Calculated properties

According to HSE06, the (110) face of YScInN3 in I4mm (7.0 Å slab) has a calculated minimum vertical band gap of 1.780 eV.